Compound; Symmetry; Case; Functional; Lattice constant a [Å]; Lattice constant b [Å]; Lattice constant c [Å]; Mean distance from the doped site to its 3 nearest neighbours [Å]; Change in volume per atom [%]
SbSBr; Pnma; phosphorus-for-sulfur substitution, substituted fraction x = 1/8; PBE+D3(BJ); 8.240; 3.914; 9.660; 2.623; -0.350